Computed values

tetragonal PtAuAl4 (P4/mmm), point defect Pb_Al, 1 in 16; AM05 (remark: doubtful: it includes the strain energy of another functional's geometry); substitution energy E_sub: 1.66 eV
triclinic bismuth tantalate (BiTaO4) (P-1), point defect Lu_Bi (site 2 of 2), 1 in 4; DFT (LDA) (remark: doubtful: it includes the strain energy of another functional's geometry); substitution energy E_sub: -5.84 eV
triclinic Ga5Al3P5As3 (P1), point defect Si_Al (next to 1 As, 1 Ga and 2 P), 1 in 6; PBEsol+D3(BJ) (remark: doubtful: it includes the strain energy of another functional's geometry); substitution energy E_sub: 0.82 eV
tetragonal Ti2MnFePt2Ga2 (P-4m2), point defect Ir_Pt (site 2 of 2), 1 in 8; DFT (r2SCAN); substitution energy E_sub: -0.19 eV